Calculations on the recoil ejection of Mg from the surface of initially bare MgO(100), then modified (O replaced by 2 F: 11.4 per nm²) (kick along the outward normal to the Mg atom, which has 5 Mg-F bonds to the surface and lies 0.45 Å below the highest atom, 1.41 nm² cell at 0 K, one trajectory after a recoil of 15.9 eV) with r²SCAN molecular dynamics yield a kinetic energy of the Mg along the normal (at 4.84 fs) of 15.21 eV, a kinetic energy of the Mg along the normal (at 9.85 fs) of 13.56 eV, a kinetic energy of the Mg along the normal (at 14.33 fs) of 11.35 eV, a kinetic energy of the Mg along the normal (at 20.39 fs) of 8.28 eV, a kinetic energy of the Mg along the normal (at 27.55 fs) of 5.84 eV and a kinetic energy of the Mg along the normal (at 34.56 fs) of 4.38 eV.